Computed values

PBE gives YPbPS [P4/mmm] (-1.5% biaxial strain in the (001) plane) (remark: doubtful) an average DOS within approximately ±0.2 eV of the Fermi level of 0.046 states/eV per atom.
PBEsol gives Hf2ZrNbN4 [P3m1] (at 5 GPa) an average DOS within approximately ±0.2 eV of the Fermi level of 0.471 states/eV per atom.